Relaxed structures from a DFT study of CH3 adsorbed on Si-terminated IrSi(011) (axes b < a < c) precovered with 7.6 Si per nm²

They can include metastable forms and reference structures, such as a clean host or a free molecule. Learned potentials proposed many of the starting structures, and made any amorphous part.

A slab (CH3Ir48Si60), relaxed in rev-vdW-DF2 with the first 48 atoms held:
112
Lattice="13.176 0 0 -5.5698 11.9409 0 0 0 25" pbc="T T F"
Si 6.923 2.416 6
Si -0.296 2.818 6
Si 2.237 5.401 6
Si 8.194 5.803 6
Si -2.449 8.386 6
Si 3.507 8.788 6
Si 6.04 11.371 6
Si -1.179 11.774 6
Ir 0.398 0.6 6.788
Ir 4.62 2.107 6.788
Ir 8.888 3.585 6.788
Ir -0.066 5.092 6.788
Ir 4.201 6.571 6.788
Ir 8.423 8.078 6.788
Ir -0.485 9.556 6.788
Ir 3.737 11.063 6.788
Ir 6.696 0.194 7.05
Ir 10.963 1.672 7.05
Ir 2.009 3.179 7.05
Ir 6.277 4.657 7.05
Ir -2.677 6.164 7.05
Ir 1.59 7.643 7.05
Ir 5.812 9.15 7.05
Ir -3.096 10.628 7.05
Si 2.703 0.961 7.837
Si 8.66 1.364 7.837
Si 11.193 3.947 7.837
Si 3.973 4.349 7.837
Si 6.506 6.932 7.837
Si -0.713 7.334 7.837
Si 1.82 9.917 7.837
Si 7.777 10.319 7.837
Si 12.434 0.724 8.916
Si 5.215 1.126 8.916
Si 7.747 3.709 8.916
Si 0.528 4.111 8.916
Si 3.061 6.694 8.916
Si 9.018 7.096 8.916
Si -1.625 9.68 8.916
Si 4.331 10.082 8.916
Ir 10.131 0.415 9.704
Ir 1.222 1.894 9.704
Ir 5.444 3.401 9.704
Ir 9.712 4.879 9.704
Ir 0.758 6.386 9.704
Ir 5.025 7.864 9.704
Ir -3.929 9.371 9.704
Ir 0.339 10.849 9.704
Ir 7.537 1.522 9.94
Ir 3.309 0.006 10.037
Ir -1.372 2.989 10.021
Ir 2.846 4.503 9.964
Ir 7.11 5.969 10.03
Ir -1.836 7.484 9.964
Ir 2.416 8.95 10.032
Ir 6.652 10.469 9.954
Si 9.527 2.644 10.694
Si -1.167 5.284 10.743
Si 4.826 5.631 10.724
Si 7.322 8.267 10.728
Si 2.647 11.248 10.72
Si -4.548 11.606 10.719
Si 3.518 2.298 10.751
Si 0.137 8.614 10.762
Si 0.086 2.017 11.818
Si 6.023 2.497 11.824
Si 8.566 4.994 11.799
Si 1.344 5.507 11.847
Si 3.847 7.978 11.813
Si -3.326 8.441 11.811
Si -0.798 10.969 11.836
Si 5.157 11.435 11.828
Ir 6.771 0.262 12.485
Ir 2.059 3.237 12.593
Ir -2.625 6.239 12.607
Ir 5.852 9.185 12.55
Ir 10.999 1.704 12.843
Ir 8.334 2.734 12.772
Ir 3.622 5.723 12.824
Ir -3.095 10.653 12.792
Ir 7.448 11.67 12.841
Ir 4.102 1.232 12.9
Ir -0.591 4.238 12.898
Ir 6.283 4.687 12.867
Ir 7.881 7.182 12.874
Ir 1.59 7.698 12.945
Ir -1.031 8.757 12.889
Ir 3.197 10.183 12.888
Si 1.791 0.997 13.59
Si 10.27 3.963 13.557
Si 5.572 6.975 13.582
Si 9.111 0.477 13.697
Si 4.416 3.456 13.744
Si -0.309 6.473 13.73
Si 0.882 10.046 13.699
Si 8.217 9.391 13.764
Si 5.535 0.224 14.628
Si 9.099 6.007 14.635
Si 4.51 9.122 14.643
Si 0.715 3.169 14.666
Si 12.214 1.02 14.803
Si 7.545 3.975 14.773
Si 2.855 6.959 14.836
Si -2.421 9.58 14.773
Si 7.501 1.512 14.962
Si 2.772 4.436 15.029
Si -2.083 7.221 15.041
Si 6.541 10.427 14.985
H -2.369 11.495 16.406
C -2.278 10.402 16.464
H -1.327 10.142 16.95
H -3.101 10.005 17.082

A slab (CH3Ir48Si60), relaxed in rev-vdW-DF2 with the first 48 atoms held:
112
Lattice="13.176 0 0 -5.5698 11.9409 0 0 0 25" pbc="T T F"
Si 6.923 2.416 6
Si -0.296 2.818 6
Si 2.237 5.401 6
Si 8.194 5.803 6
Si -2.449 8.386 6
Si 3.507 8.788 6
Si 6.04 11.371 6
Si -1.179 11.774 6
Ir 0.398 0.6 6.788
Ir 4.62 2.107 6.788
Ir 8.888 3.585 6.788
Ir -0.066 5.092 6.788
Ir 4.201 6.571 6.788
Ir 8.423 8.078 6.788
Ir -0.485 9.556 6.788
Ir 3.737 11.063 6.788
Ir 6.696 0.194 7.05
Ir 10.963 1.672 7.05
Ir 2.009 3.179 7.05
Ir 6.277 4.657 7.05
Ir -2.677 6.164 7.05
Ir 1.59 7.643 7.05
Ir 5.812 9.15 7.05
Ir -3.096 10.628 7.05
Si 2.703 0.961 7.837
Si 8.66 1.364 7.837
Si 11.193 3.947 7.837
Si 3.973 4.349 7.837
Si 6.506 6.932 7.837
Si -0.713 7.334 7.837
Si 1.82 9.917 7.837
Si 7.777 10.319 7.837
Si 12.434 0.724 8.916
Si 5.215 1.126 8.916
Si 7.747 3.709 8.916
Si 0.528 4.111 8.916
Si 3.061 6.694 8.916
Si 9.018 7.096 8.916
Si -1.625 9.68 8.916
Si 4.331 10.082 8.916
Ir 10.131 0.415 9.704
Ir 1.222 1.894 9.704
Ir 5.444 3.401 9.704
Ir 9.712 4.879 9.704
Ir 0.758 6.386 9.704
Ir 5.025 7.864 9.704
Ir -3.929 9.371 9.704
Ir 0.339 10.849 9.704
Ir -1.837 7.491 9.939
Ir 7.537 1.514 9.963
Ir -1.387 2.979 10.032
Ir 2.848 4.498 9.952
Ir 7.111 5.975 10.036
Ir 2.431 8.959 10.022
Ir 6.649 10.473 9.961
Ir -2.263 11.938 10.029
Si 3.52 2.296 10.727
Si -1.155 5.277 10.719
Si 4.823 5.634 10.722
Si 7.323 8.267 10.748
Si 0.152 8.613 10.695
Si 2.636 11.255 10.742
Si -4.548 11.6 10.725
Si 9.508 2.643 10.76
Si 0.042 2.005 11.813
Si 6.045 2.469 11.81
Si 8.572 4.995 11.835
Si 1.354 5.463 11.827
Si 3.885 7.982 11.817
Si -3.35 8.464 11.823
Si -0.808 10.962 11.798
Si 5.147 11.475 11.845
Ir 2.049 3.213 12.546
Ir -2.603 6.229 12.482
Ir 6.748 0.266 12.602
Ir 5.863 9.204 12.579
Ir 6.275 4.68 12.793
Ir 3.645 5.701 12.847
Ir 1.622 7.671 12.843
Ir -1.04 8.705 12.774
Ir 7.425 11.694 12.827
Ir 4.077 1.208 12.871
Ir 10.96 1.724 12.942
Ir 8.341 2.784 12.887
Ir -0.607 4.209 12.886
Ir 7.903 7.197 12.898
Ir 3.21 10.203 12.893
Ir -3.092 10.655 12.865
Si 1.769 1.003 13.583
Si 5.594 6.969 13.595
Si 0.897 9.932 13.559
Si 9.063 0.496 13.727
Si 10.253 4.072 13.696
Si -0.265 6.443 13.696
Si 8.217 9.422 13.741
Si 4.412 3.417 13.765
Si 5.296 0.032 14.632
Si 0.705 3.142 14.639
Si 9.337 6.189 14.628
Si 4.521 9.129 14.658
Si 12.216 0.986 14.84
Si 6.952 3.607 14.771
Si 2.83 6.991 14.809
Si -1.836 9.944 14.775
Si 7.288 1.248 15.036
Si 2.729 4.451 14.978
Si -1.875 7.48 14.957
Si 6.569 10.403 15.016
H 7.023 5.521 16.407
C 7.093 4.426 16.463
H 8.032 4.146 16.96
H 6.255 4.045 17.07

A slab (CH3Ir48Si60), relaxed in rev-vdW-DF2 with the first 48 atoms held:
112
Lattice="13.176 0 0 -5.5698 11.9409 0 0 0 25" pbc="T T F"
Si 6.923 2.416 6
Si -0.296 2.818 6
Si 2.237 5.401 6
Si 8.194 5.803 6
Si -2.449 8.386 6
Si 3.507 8.788 6
Si 6.04 11.371 6
Si -1.179 11.774 6
Ir 0.398 0.6 6.788
Ir 4.62 2.107 6.788
Ir 8.888 3.585 6.788
Ir -0.066 5.092 6.788
Ir 4.201 6.571 6.788
Ir 8.423 8.078 6.788
Ir -0.485 9.556 6.788
Ir 3.737 11.063 6.788
Ir 6.696 0.194 7.05
Ir 10.963 1.672 7.05
Ir 2.009 3.179 7.05
Ir 6.277 4.657 7.05
Ir -2.677 6.164 7.05
Ir 1.59 7.643 7.05
Ir 5.812 9.15 7.05
Ir -3.096 10.628 7.05
Si 2.703 0.961 7.837
Si 8.66 1.364 7.837
Si 11.193 3.947 7.837
Si 3.973 4.349 7.837
Si 6.506 6.932 7.837
Si -0.713 7.334 7.837
Si 1.82 9.917 7.837
Si 7.777 10.319 7.837
Si 12.434 0.724 8.916
Si 5.215 1.126 8.916
Si 7.747 3.709 8.916
Si 0.528 4.111 8.916
Si 3.061 6.694 8.916
Si 9.018 7.096 8.916
Si -1.625 9.68 8.916
Si 4.331 10.082 8.916
Ir 10.131 0.415 9.704
Ir 1.222 1.894 9.704
Ir 5.444 3.401 9.704
Ir 9.712 4.879 9.704
Ir 0.758 6.386 9.704
Ir 5.025 7.864 9.704
Ir -3.929 9.371 9.704
Ir 0.339 10.849 9.704
Ir 2.835 4.487 9.926
Ir 7.539 1.524 9.953
Ir -1.38 2.983 10.032
Ir 7.091 5.961 10.033
Ir -1.838 7.487 9.955
Ir 2.427 8.96 10.034
Ir 6.651 10.469 9.962
Ir -2.263 11.934 10.026
Si 3.529 2.299 10.71
Si 9.516 2.647 10.733
Si -1.154 5.284 10.73
Si 7.328 8.255 10.728
Si 0.148 8.609 10.725
Si 2.64 11.261 10.704
Si -4.544 11.595 10.727
Si 4.785 5.621 10.8
Si 0.061 2.003 11.807
Si 6.036 2.498 11.823
Si 8.548 4.989 11.81
Si 1.396 5.491 11.839
Si 3.88 7.976 11.805
Si -3.339 8.459 11.828
Si -0.822 10.938 11.801
Si 5.155 11.459 11.825
Ir 6.749 0.234 12.521
Ir 2.086 3.223 12.532
Ir -2.618 6.202 12.545
Ir 5.87 9.19 12.565
Ir 4.095 1.188 12.828
Ir 8.311 2.746 12.831
Ir -1.062 8.704 12.823
Ir 3.215 10.202 12.833
Ir 7.428 11.694 12.83
Ir 10.969 1.719 12.887
Ir -0.577 4.212 12.876
Ir 6.276 4.686 12.92
Ir 7.911 7.193 12.895
Ir 1.616 7.714 12.886
Ir -3.092 10.657 12.88
Ir 3.641 5.759 13.024
Si 1.792 0.996 13.575
Si 10.277 4 13.594
Si 5.623 6.994 13.579
Si 0.886 9.979 13.583
Si 9.087 0.475 13.716
Si -0.242 6.441 13.738
Si 8.204 9.432 13.723
Si 4.463 3.363 13.768
Si 5.408 0.149 14.623
Si 0.692 3.085 14.625
Si 4.587 9.295 14.619
Si 9.23 6.119 14.651
Si 3.034 7.359 14.75
Si 12.21 1.015 14.816
Si -1.87 9.951 14.828
Si 7.521 3.971 14.854
Si 2.733 4.308 14.882
Si 7.428 1.445 14.979
Si -1.923 7.417 14.977
Si 6.638 10.475 15.094
C 2.51 7.255 16.559
H 1.606 6.64 16.672
H 2.295 8.276 16.913
H 3.316 6.833 17.178
